{"formula": "Al2GaBP4", "sg": "Pm", "case": "As incorporated on the P sublattice (site 6 of 8), 1 in 16", "xc": "GGA-PBE", "unit-cell edge length a [Å]": 7.503, "b lattice parameter [Å]": 3.717, "c-axis length [Å]": 10.63, "average distance from the dopant site to its nearest neighbor [Å]": 2.103, "relative change in volume per atom [%]": 0.872}
{"formula": "ordered In0.5Ga0.5P0.5As0.5", "sg": "R3m", "xc": "GGA-PBE", "unit-cell edge length a [Å]": 4.141, "c-axis length [Å]": 20.28, "density [g/cc]": 4.805, "mean nearest-neighbour (NN) spacing [Å]": 2.460, "separation of the closest pair of atoms [Å]": 2.382}
{"formula": "ferroelectric lithium niobate", "case": "Pb incorporated on the Li sublattice, 1 in 8", "xc": "GGA-PBE", "unit-cell edge length a [Å]": 5.335, "c-axis length [Å]": 13.95, "mean dopant-site bond length (CN = 6) [Å]": 2.522, "relative change in volume per atom [%]": 5.424}
{"formula": "ordered Ga0.5Al0.5As", "sg": "Pmn2_1", "case": "S incorporated on the As sublattice (next to 3 Al and 1 Ga), 1 in 16", "xc": "r²SCAN", "unit-cell edge length a [Å]": 4.009, "b lattice parameter [Å]": 8.039, "c-axis length [Å]": 5.664, "mean dopant-site bond length (CN = 4) [Å]": 2.466, "relative change in volume per atom [%]": -0.025}
{"formula": "VPtSi (vanadium platinum silicide)", "case": "(110) slab, about 8 Å thick (on the ordered crystal's own axes)", "xc": "GGA-PBEsol", "unit-cell edge length a [Å]": 4.072, "b lattice parameter [Å]": 5.759, "mean nearest-neighbour (NN) spacing [Å]": 2.438, "thickness t measured between outermost atomic centres [Å]": 6.195}
{"formula": "hexagonal LiO", "sg": "P63/mmc", "case": "S substituting for O, 1 in 16", "xc": "GGA-PBE", "unit-cell edge length a [Å]": 3.234, "c-axis length [Å]": 7.834, "average distance from the dopant site to its nearest neighbor [Å]": 1.738, "relative change in volume per atom [%]": 6.921}
{"formula": "A15 Zr3Au", "sg": "Pm-3n", "xc": "GGA-PBEsol", "unit-cell edge length a [Å]": 5.449, "expt.": "a = 5.482 Å (A15)"}
{"formula": "In6P3As2Sb", "sg": "P3m1", "case": "Sn substituting for As (site 2 of 2), 1 in 6", "xc": "GGA-PBEsol", "unit-cell edge length a [Å]": 4.271, "c-axis length [Å]": 21.21, "mean dopant-site bond length (CN = 4) [Å]": 2.727, "relative change in volume per atom [%]": 1.140}
{"formula": "VW intermetallic", "sg": "Cmmm", "case": "Ti incorporated on the vanadium sublattice, 6.25% Ti", "xc": "GGA-PBE", "unit-cell edge length a [Å]": 3.098, "b lattice parameter [Å]": 4.469, "c-axis length [Å]": 4.309, "mean dopant-site bond length (CN = 8) [Å]": 2.718, "relative change in volume per atom [%]": 0.517}
{"formula": "AgCdSb (silver cadmium antimonide)", "sg": "F-43m", "case": "Sn incorporated on the Sb sublattice, 1 in 8", "xc": "GGA-PBE", "unit-cell edge length a [Å]": 6.681, "mean dopant-site bond length (CN = 4) [Å]": 2.892, "relative change in volume per atom [%]": -0.102}
{"formula": "HfZrVTe6 (hafnium zirconium vanadium telluride)", "sg": "Cm", "xc": "PBE+D3(BJ)", "unit-cell edge length a [Å]": 14.61, "b lattice parameter [Å]": 3.785, "c-axis length [Å]": 9.268, "density [g/cc]": 7.407, "mean nearest-neighbour (NN) spacing [Å]": 2.797, "angle between the a and c axes of the conventional cell [°]": 108.2}
{"formula": "ordered MgS0.25Se0.75", "sg": "R3m", "case": "Cl incorporated on the Se sublattice (site 1 of 3), 1 in 12", "xc": "LDA", "unit-cell edge length a [Å]": 4.108, "c-axis length [Å]": 40.31, "mean dopant-site bond length (CN = 4) [Å]": 2.612, "relative change in volume per atom [%]": 0.178}